N2H4 on Ru(0001) with 5.9 preadsorbed C2H5 per nm², simulation cell of 1.02 nm² in the surface plane by RPBE//rev-vdW-DF2 (remark: the same calculation in rev-vdW-DF2 missed its lab check on clean surfaces) → adsorption energy ΔE_ads (exothermic negative) 0.64 eV, shift in adsorption energy vs. the clean surface (positive if weaker) 1.42 eV